* La5Ga2Ge5 (C2/m, No. 12): r²SCAN shortest Ga–Ge bond length 2.49 angstrom, smallest germanium–germanium separation d_min 2.82 angstrom, shortest La–Ge bond length 3.10 angstrom
* PdCu2Au (I4/mmm, No. 139): r²SCAN imaginary part of the interband dielectric function at 0.5 eV 8.6, imaginary part of the interband dielectric function at 0.75 eV 6.8, imaginary part of the interband dielectric function at 1 eV 15, imaginary part of the interband dielectric function at 1.25 eV 24, imaginary part of the interband dielectric function at 1.5 eV 26, imaginary part of the interband dielectric function at 2 eV 15